With DFT (PBEsol), we obtain for MoCu4 [I4/m] a D(E) averaged from about 0.2 eV below to about 0.2 eV above EF of 0.886 states/eV per atom, a free-carrier plasma energy averaged over all directions of 3.154 eV, an in-plane Drude plasma frequency of 3.036 eV, a Drude ħω_p (c-axis component) of 3.379 eV, a ρ0λ averaged over transport directions of 11.86 10⁻¹⁶ Ω m² and a ρ0λ within the basal plane of 12.40 10⁻¹⁶ Ω m².
Calculations on CrMn2Ni [P4/mmm] (uniaxially strained by -0.75% along [100]) with DFT (PBEsol) (remark: doubtful) yield a D(E) averaged from about 0.2 eV below to about 0.2 eV above EF of 0.910 states/eV per atom, an avg. Fermi velocity vF of 2.059 10⁵ m/s, a spin polarization P close to the Fermi level of -49.92 %, a largest local magnetic moment (spin contribution) of 2.458 μB, an energy relative to the unstrained structure of 0.185 meV per atom and a uniaxial tensile stress (negative in compression) of -0.748 GPa.
Calculations on AuCd-type NbPt (uniaxially strained by +1.6% along [001]) with SG4 yield a D(E) averaged from about 0.2 eV below to about 0.2 eV above EF of 0.850 states/eV per atom, an avg. Fermi velocity vF of 4.012 10⁵ m/s, an energy relative to the unstrained structure of 4.108 meV per atom and a uniaxial tensile stress (negative in compression) of 5.359 GPa.
Calculations on HfCu2 [I4/mmm] with DFT (PBEsol) yield a D(E) averaged from about 0.2 eV below to about 0.2 eV above EF of 0.481 states/eV per atom, an avg. Fermi velocity vF of 2.842 10⁵ m/s, a free-carrier plasma energy averaged over all directions of 3.160 eV, an in-plane Drude plasma frequency of 3.485 eV, a Drude ħω_p (c-axis component) of 2.378 eV and a ρ0λ averaged over transport directions of 19.48 10⁻¹⁶ Ω m².
Calculations on AlZr2Sn [I4/mmm] with DFT (r2SCAN) yield a D(E) averaged from about 0.2 eV below to about 0.2 eV above EF of 0.538 states/eV per atom, an avg. Fermi velocity vF of 6.108 10⁵ m/s, a free-carrier plasma energy averaged over all directions of 5.453 eV, an in-plane Drude plasma frequency of 5.778 eV, a Drude ħω_p (c-axis component) of 4.737 eV and a ρ0λ averaged over transport directions of 11.66 10⁻¹⁶ Ω m².
Calculations on La3YO [Pm-3m] (at 0.5 gigapascals) with optB88-vdW yield a D(E) averaged from about 0.2 eV below to about 0.2 eV above EF of 0.810 states/eV per atom.
With optB88-vdW, we obtain for Ta6WPt [I4/mmm] a D(E) averaged from about 0.2 eV below to about 0.2 eV above EF of 0.584 states/eV per atom.
With r²SCAN+SOC, we obtain for Sc4Au3In [R-3m] (-1% isotropic strain within the (10-10) plane) a D(E) averaged from about 0.2 eV below to about 0.2 eV above EF of 0.651 states/eV per atom, an energy relative to the unstrained structure of 1.941 meV per atom and a mean in-plane stress (negative in compression) of -1.575 GPa.
Calculations on Ra2YMoO6 [Fm-3m] with DFT (r2SCAN) yield a D(E) averaged from about 0.2 eV below to about 0.2 eV above EF of 0.393 states/eV per atom.
With DFT (PBEsol), we obtain for W2NbAl [P42/mmc] (remark: doubtful) a D(E) averaged from about 0.2 eV below to about 0.2 eV above EF of 0.516 states/eV per atom.
With hybrid DFT (HSE06), we obtain for LaV2Si2C [P4/mmm] a D(E) averaged from about 0.2 eV below to about 0.2 eV above EF of 0.382 states/eV per atom, a VRH shear modulus G of 122.3 GPa, a VRH Young's modulus of 293.4 GPa, a c11 of 353.7 GPa, a c12 of 89.40 GPa and a c13 of 77.79 GPa.
With MVS, we obtain for TiPtS2Te2 [P3m1] (in the unit cell of SnPtS2Te2) a D(E) averaged from about 0.2 eV below to about 0.2 eV above EF of 0.533 states/eV per atom.